Cd2Zn2SeTe3 in R3m was studied in PET-OMAD-S (machine-learned potential), where its lowest optical phonon at the zone centre (negative if imaginary) equals 27.50 cm⁻¹.

chalcopyrite AlGaAs2 in I-42d was studied in PBEsol, where its lowest optical phonon at the zone centre (negative if imaginary) equals 80.14 cm⁻¹, its mean lattice thermal conductivity at 300 K equals 33.25 W/(m K), its lattice thermal conductivity across the c axis at 300 K equals 33.29 W/(m K) and its mean lattice thermal conductivity at 300 K with a single isotope of each element equals 33.58 W/(m K). Experiment gives Al0.5Ga0.5As (alloy, F-43m) a thermal conductivity of 11 W/(m K) (alloy).

Within PBEsol0, Ti2ZrGeO8 in I-4 (using the Hf2ZrGeO8 cell parameters) is found to have a lowest optical phonon at the zone centre (negative if imaginary) of 89.96 cm⁻¹.

CuSrO2 in Cmcm (under +2.4% shear between [010] and [001]) was studied in r2SCAN, where its lowest optical phonon at the zone centre (negative if imaginary) equals 83.66 cm⁻¹.

HfCuZn6 in P4/mmm was studied in HISS, where its lowest optical phonon at the zone centre (negative if imaginary) equals 57.18 cm⁻¹.

RbLiZrF6 in P312 (on the lattice of CsLiZrF6) was studied in r2SCAN, where its lowest optical phonon at the zone centre (negative if imaginary) equals 50.17 cm⁻¹, its mean electronic relative permittivity equals 1.875, its long-wavelength refractive index (mean over directions) equals 1.369 and its birefringence (extraordinary less ordinary index) equals -0.019.

Within PBEsol, ZnCs4P2 in R-3m (-0.8% biaxial strain parallel to (0001)) is found to have a lowest optical phonon at the zone centre (negative if imaginary) of 33.98 cm⁻¹, a mean electronic relative permittivity of 5.341 and a long-wavelength refractive index (mean over directions) of 2.311.

Within r2SCAN+D3(BJ), GeSnS3Te in P3m1 (-1.5% biaxial strain parallel to (0001)) is found to have a lowest optical phonon at the zone centre (negative if imaginary) of 24.84 cm⁻¹.

SnPd2Cu in Fm-3m (using the HfPd2Sn cell parameters) was studied in PBEsol+D3(BJ)-ATM, where its lowest optical phonon at the zone centre (negative if imaginary) equals 79.52 cm⁻¹.

Within r2SCAN+rVV10, Ti2ZrS2Se4 in C2/m is found to have a lowest optical phonon at the zone centre (negative if imaginary) of 65.58 cm⁻¹.

Within PBEsol, SnGe4Se4Te in R3m ((0001)-plane biaxial strain: +1.5%, cell clamped out of plane) is found to have a lowest optical phonon at the zone centre (negative if imaginary) of 31.29 cm⁻¹.

Au2Ga2P2SbAs in P2 was studied in PET-OMAD-S (machine-learned potential), where its lowest optical phonon at the zone centre (negative if imaginary) equals 49.06 cm⁻¹.

Within PBEsol, KNdSe2 in R-3m is found to have a lowest optical phonon at the zone centre (negative if imaginary) of 94.61 cm⁻¹.

Within non-SCC DFTB (tight binding), γ-Si3N4 in Fd-3m is found to have a lowest optical phonon at the zone centre (negative if imaginary) of -491.0 cm⁻¹.

PdV2 in Fmmm was studied in HSE12s, where its lowest optical phonon at the zone centre (negative if imaginary) equals 52.71 cm⁻¹.

Al2Cu2SeSTe2 in C2 (uniaxial strain ∥ [010]: +3%, transverse dimensions constant) was studied in r2SCAN, where its lowest optical phonon at the zone centre (negative if imaginary) equals 59.14 cm⁻¹.